[r²SCAN+rVV10] α-cristobalite SiO2(101) with 4.9 single silanols per nm², reaction O-H* + SiMe3(OEt) → O-SiMe2(OEt)* + CH4 (first ligand exchange), 1.63 nm² cell: H-C distance at the transition state (a bond that the reaction forms) = 1.30 Å, Si-O distance at the transition state (a bond that the reaction forms) = 2.04 Å, O-H distance at the transition state (a bond that the reaction breaks) = 1.29 Å, Si-C distance at the transition state (a bond that the reaction breaks) = 2.13 Å, lower bound on the transition state's imaginary frequency = 934 cm-1